Simulation summary

Q: What does r2SCAN meta-GGA give for Mg$_3$PdIn$_3$Ge$_2$ (No. 189)?
A: The elastic tensor component C$_{11}$ is 108 GPa, the elastic tensor component C$_{12}$ is 59.4 GPa, the elastic tensor component C$_{13}$ is 43.1 GPa, the elastic tensor component C$_{33}$ is 101 GPa and the elastic tensor component C$_{44}$ is 22.2 GPa.

Task: estimate the r2SCAN meta-GGA result for rhombohedral perovskite LaCuO$_3$.
Answer: occupation n_5d per La atom 1.1, VBM-referenced center of mass of the occupied La 5d partial DOS -3.06 eV, occupation n_4f per La atom 0.2, VBM-referenced center of mass of the occupied La 4f partial DOS -2.23 eV, occupation n_3d per Cu atom 8.9 and VBM-referenced center of mass of the occupied Cu 3d partial DOS -3.67 eV

Q: What does HSE06 hybrid DFT give for TlYSe$_2$ (No. 194)?
A: The calculated bandgap is 1.74 eV.

Q: What does r2SCAN meta-GGA give for Pd8CuP2 (C2/m)?
A: The abs. cross section per particle volume (small sphere in water, 400–700 nm) is 19 μm²/μm³ and the abs. cross section per particle volume (small sphere in water, 700–1350 nm) is 5.3 μm²/μm³.

Task: estimate the r²SCAN+rVV10 result for Tl$_3$Tb$_2$DySe$_6$ (No. 12).
Answer: effective mass of holes along c* 0.16 m₀, m$_h$* (∥ b) 0.44 m₀ and hole mass along the a-axis 0.44 m₀

Q: What does r²SCAN+rVV10 give for Rb$_4$Ac$_3$PuS$_8$ (No. 166)?
A: The occupation n_4p per Rb atom is 6.0, the VBM-referenced center of mass of the occupied Rb 4p partial DOS is -11.16 eV, the occupation n_6d per Ac atom is 1.7, the occupation n_5f per Ac atom is 0.5, the VBM-referenced center of mass of the occupied Ac 5f partial DOS is -2.98 eV and the occupation n_6d per Pu atom is 1.9.

Q: What does r2SCAN meta-GGA give for TmTiGe (No. 129)?
A: The E$_{form}$ is -0.81 eV/atom.

Task: estimate the r2SCAN meta-GGA result for Ta$_2$Co$_3$ (No. 43).
Answer: occupation n_5d per Ta atom 4.0, normalized first moment of the occupied Ta 5d projected density of states about E$_F$ -2.84 eV, occupation n_3d per Co atom 7.9 and normalized first moment of the occupied Co 3d projected density of states about E$_F$ -2.07 eV

Task: estimate the r²SCAN+U result for BaNiF6 (R-3m).
Answer: electron effective mass m* 3.60 m₀

Q: What does r2SCAN meta-GGA give for Nb$_4$V$_2$Ga$_3$N$_3$ (No. 15)?
A: The N(E$_F$) is 0.42 per eV per atom.

Task: estimate the r2SCAN meta-GGA result for NbRu$_6$Al$_5$ (No. 71).
Answer: interband ε$_2$ at 0.5 eV 70, interband ε$_2$ at 0.75 eV 43, interband ε$_2$ at 1 eV 30, interband ε$_2$ at 1.25 eV 18, interband ε$_2$ at 1.5 eV 12 and interband ε$_2$ at 2 eV 9.5

Task: estimate the HSE06 hybrid DFT result for KAg$_2$VBr$_6$ (No. 1).
Answer: calculated direct gap E$_g$^dir 1.78 eV

Task: estimate the r2SCAN meta-GGA result for TaV (No. 194).
Answer: N(E$_F$) 0.64 per eV per atom

Q: What does r²SCAN+U give for SrLa$_2$Mn$_2$O$_7$ (No. 107)?
A: The average volume of strontium atoms by Bader partitioning is 16.2 Å^3, the average volume of lanthanum atoms by Bader partitioning is 18.0 Å^3, the average volume of manganese atoms by Bader partitioning is 7.3 Å^3 and the average volume of oxygen atoms by Bader partitioning is 12.6 Å^3.

Q: What does r²SCAN+rVV10 give for Rb$_3$ScTh$_2$Te$_6$ (No. 12)?
A: The abs(C$_Q$) for Th is 108 MHz and the highest-frequency Th NQR line is 32.2 MHz.

Q: What does r2SCAN meta-GGA give for K$_3$Al$_2$H$_9$ (No. 194)?
A: The electric field gradient (EFG) V$_{zz}$ at aluminum nuclei is 1.23 ×10²¹ V/m², the EFG asymmetry parameter η at the Al site is 0.00, the abs(C$_Q$) for Al is 4.37 MHz and the highest-frequency Al NQR line is 1.31 MHz.

Q: What does r²SCAN+rVV10 give for Fr$_2$YbCl$_4$ (No. 139)?
A: The electron effective mass m* is 0.38 m₀.

Q: What does r2SCAN meta-GGA give for Mn$_3$CoAs$_4$ (No. 10)?
A: The partial DOS of Mn 3d states at E$_F$ per eV and Mn atom is 0.31, the partial DOS of Co 3d states at E$_F$ per eV and Co atom is 0.39, the partial DOS of As 4s states at E$_F$ per eV and As atom is 0.030 and the partial DOS of As 4p states at E$_F$ per eV and As atom is 0.29.

Task: estimate the r2SCAN meta-GGA result for NaPd6Si4 (P-6m2).
Answer: occupation n_4d per Pd atom 9.3, normalized first moment of the occupied Pd 4d projected density of states about E$_F$ -4.14 eV, occupation n_3p per Si atom 2.8 and normalized first moment of the occupied Si 3p projected density of states about E$_F$ -4.22 eV

Task: estimate the r2SCAN meta-GGA result for La$_5$Ag$_2$C$_2$ (No. 55).
Answer: partial DOS of La 5d states at E$_F$ per eV and La atom 0.88, partial DOS of La 4f states at E$_F$ per eV and La atom 0.098, partial DOS of Ag 4d states at E$_F$ per eV and Ag atom 0.043 and partial DOS of C 2p states at E$_F$ per eV and C atom 0.28

Task: estimate the r2SCAN meta-GGA result for Gd$_2$IrAl$_4$Ge$_2$ (No. 139).
Answer: mean Bader charge on gadolinium atoms 1.38 e, mean Bader charge on iridium atoms -5.34 e, mean Bader charge on aluminum atoms 1.67 e and mean Bader charge on germanium atoms -2.06 e

Q: What does r2SCAN meta-GGA give for Ti$_5$Pt$_2$C$_3$ (No. 166)?
A: The real relative permittivity (n² − k²) at 633 nm is 4.5 and the imaginary part of the dielectric function at 633 nm is 22.

Task: estimate the r2SCAN meta-GGA result for Ta$_6$CrFe$_5$ (No. 65).
Answer: average volume of tantalum atoms by Bader partitioning 14.8 Å^3, average volume of chromium atoms by Bader partitioning 13.1 Å^3 and average volume of iron atoms by Bader partitioning 14.1 Å^3

Q: What does r²SCAN+rVV10 give for KAgSeCl$_6$ (No. 149)?
A: The splitting of the top two valence bands is 0.00 eV.

Experiment gives KYbSiS4 (monoclinic) a band gap of 2.34 eV (single crystal).
Task: estimate the r2SCAN meta-GGA result for KYbSiS$_4$ (No. 4).
Answer: calculated bandgap 0.26 eV

Task: estimate the r2SCAN meta-GGA result for beta-K2SO4-type Tl$_2$SeO$_4$.
Answer: calculated direct-gap volume deformation potential a$_V$ 2.38 eV and bulk modulus 23.5 GPa

Q: What does r2SCAN meta-GGA give for MnCu$_{14}$In (No. 38)?
A: The E$_{form}$ is 0.04 eV/atom.

Q: What does r²SCAN+rVV10 give for CsAuCl$_2$ (No. 194)?
A: The hole effective mass in the ab plane is 9.3 m₀ and the effective mass of holes in the c direction is 1.2 m₀.

Task: estimate the r²SCAN+rVV10 result for SnSb$_6$Te$_{10}$ (No. 166).
Answer: closest Sb–Te contact distance 3.00 Å and closest Sn–Te contact distance 3.13 Å

Task: estimate the r²SCAN shifted to the HSE06 gap result for YIrH$_6$ (No. 166).
Answer: direct absorption edge (α = 1 μm⁻¹) 3.79 eV, calculated excess of the optical onset over the energy gap 0.93 eV, direct absorption edge (α = 10 μm⁻¹) 3.85 eV, linear absorption coefficient (direct transitions, 589 nm) 0.00 per μm and photovoltaic efficiency limit of a 0.5 μm film from direct optical transitions 0.2 %

Task: estimate the r2SCAN meta-GGA result for CaScHfPt$_2$ (No. 119).
Answer: elastic tensor component C$_{11}$ 138 GPa, elastic tensor component C$_{12}$ 89.1 GPa, elastic tensor component C$_{13}$ 88.1 GPa, elastic tensor component C$_{33}$ 146 GPa, elastic tensor component C$_{44}$ 25.7 GPa and elastic tensor component C$_{66}$ 47.5 GPa

Task: estimate the r2SCAN meta-GGA result for La5Al4 (C2/m).
Answer: unscreened free-carrier plasma energy ħω_p 2.57 eV, lowest principal unscreened plasma frequency 2.25 eV, lowest plasmon excitation energy 11.81 eV, localised surface plasmon Q factor (−ε$_1$/ε$_2$) for 633 nm light 0.20, opaque-surface solar absorptance α$_{sol}$ 38 % and light transmittance τ$_v$ of a 10 nm layer 21 %